First-principles data

Within r2SCAN with independent particles and HSE06's gap, at 589 nm, YBiTe3 (space group P3m1) (gap: HSE06, wavelength: 589, thickness: 500) is found to have a refractive index at 589 nm of 4.53 and a birefringence at 589 nm of 0.056.
Within r2SCAN+rVV10 with independent particles and HSE06's gap, at 589 nm, PoSeS (space group P3m1) (gap: HSE06, wavelength: 589, thickness: 500) is found to have a refractive index at 589 nm of 5.44 and a birefringence at 589 nm of 1.313.